Simulation summary

When lead mercury fluoride (PbHgF₄) (I4/mcm) is calculated with HSE, the calculated band gap is 3.39 eV.